When ZnMgO2 (R-3m) ((0001) plane strained biaxially by +2.25%) is calculated with rigid-ion Morse (force field), the ΔE vs. the undeformed cell is 10.22 meV atom⁻¹ and the average in-plane normal stress (+ tensile, − compressive) is 7.545 GPa.
We ran GGA-PBE on sodium nitrite (NaNO2) (Imm2) (uniaxially strained by +2% along [010]) and found that its ΔE vs. the undeformed cell is 0.706 meV atom⁻¹ and its longitudinal stress in uniaxial tension (+) or compression (−) is 0.983 GPa.